Calculated properties

Within r²SCAN+rVV10, the etch step (*N)2(*NH)SiF + CH2F2(g) → (*N)2SiF2 + *NH(CH2F) (CH2F2 breaking the Si-N back bond (to *NH)) on β-Si3N4(0001) with 6.0 NH2 and 6.0 NH per nm² (1.50 nm² cell) is found to have a zero-point correction to the activation barrier (from the adsorbed state) of -0.03 eV, a zero-point correction to the transition-state energy (relative to the separated reactants) of 0.00 eV and a zero-point correction to the adsorption energy before reaction of 0.03 eV.

Within r²SCAN+rVV10//rev-vdW-DF2, the reaction Ir(hfac)* → Ir(CF3C(O)CC(CF3)O)* + H* on Ir(211) (hfac: hexafluoroacetylacetonate) (remark: the same calculation in rev-vdW-DF2 missed its lab check) is found to have an activation barrier from the adsorbed reactant of 0.72 eV.